formula & symmetry & method & result \\
\hline
Ca2Bi2O7 & Imma & r2SCAN shifted to the HSE06 gap & calculated absorption onset energy minus bandgap 0.25 eV; direct absorption edge (α = 10 μm⁻¹) 3.34 eV; direct absorption coefficient at 589 nm 0.63 per μm; maximum theoretical PV efficiency for a 0.5-micrometer-thick absorber (direct absorption only) 16.9 % \\
orthorhombic Ba$_3$In$_2$WO$_9$ & No. 71 & r²SCAN & elastic shear modulus 77.0 GPa; Young's modulus (Y) 196 GPa; Poisson's ratio (μ) 0.27; calculated density 7.42 g cm⁻³; B 142 GPa; universal anisotropy index (5G_V/G$_R$ + K$_V$/K$_R$ − 6) 0.00 \\
monoclinic Mg$_2$NbNi$_3$Sb$_3$ & No. 9 & r²SCAN & band gap pressure coefficient 0.4 meV/GPa; calculated band-gap deformation potential dE_g/d ln V -0.04 eV; calculated dE_g^dir/d ln V -0.04 eV; B 111 GPa \\
monoclinic Mg$_2$CoGe$_2$ & No. 12 & r²SCAN & elastic stiffness C44 22.4 GPa; elastic stiffness C55 62.0 GPa; elastic stiffness C66 38.6 GPa; elastic stiffness C15 5.8 GPa; elastic stiffness C25 10.9 GPa; elastic stiffness C35 -0.9 GPa \\
CoV3O8 & Iba2 & r2SCAN+U shifted to the HSE06 gap & direct absorption edge (α = 1 μm⁻¹) 3.09 eV; calculated absorption onset energy minus bandgap 0.11 eV; direct absorption edge (α = 10 μm⁻¹) 3.92 eV; direct absorption coefficient at 589 nm 0.00 per μm; maximum theoretical PV efficiency for a 0.5-micrometer-thick absorber (direct absorption only) 3.6 % \\
hexagonal Nb$_4$AlC$_2$As & No. 187 & r²SCAN & elastic shear modulus 120 GPa; Young's modulus (Y) 298 GPa; Poisson's ratio (μ) 0.24; calculated density 7.11 g cm⁻³; B 191 GPa; universal anisotropy index (5G_V/G$_R$ + K$_V$/K$_R$ − 6) 0.46 \\
trigonal Ba$_3$Ga$_3$TaSi$_2$O$_{14}$ & No. 150 & HSE & calculated E$_g$ 5.63 eV \\
Y4Ni3Ge8 & Pmm2 & r²SCAN & interband contribution to ε$_2$ at 0.5 eV 58; interband contribution to ε$_2$ at 0.75 eV 30; interband contribution to ε$_2$ at 1 eV 20; interband contribution to ε$_2$ at 1.25 eV 17; interband contribution to ε$_2$ at 1.5 eV 19; interband contribution to ε$_2$ at 2 eV 19 \\